ZrTiSi4 [F222], (110) surface, 8.5 Å film / DFT-PBEsol / density of states within about 0.2 eV of the Fermi level 0.610 states/eV per atom
rock-salt HfN [#225], (001) surface, 18.2 Å film / DFT-PBE / work function 2.29 eV [measured: HfN (Fm-3m): work function = 3.7 eV]
Ni1 Pd1 Si2 [#11] / DFT (r2SCAN) (remark: doubtful: it includes the strain energy of another functional's geometry) / formation energy -0.46 eV per atom
FeSi-type PtAl, neutral Al on the Pt site (AlPt), 32-atom cell / DFT-PBE / density of states within about 0.4 eV of the Fermi level 0.179 states/eV per atom
ZrCl4 [P2/c] / PBE+D3(BJ) / mean distance from Cl to its nearest neighbour 2.413 Å
wurtzite InN [#186], (11-20) surface, 3.6 Å film / revPBE+D3(BJ) / electron affinity 4.24 eV [measured: InN (P63mc): electron affinity = 5.8 eV (approximate value)]
Cd4 S1 Se1 Te2 [#6] / hybrid DFT (HSE06) / theoretical band gap 1.00 eV
Ge1 Pt2 Si1 [#11], (010) surface, 3.7 Å film / PET-OMat-S (machine-learned potential) / surface energy 0.81 J/m²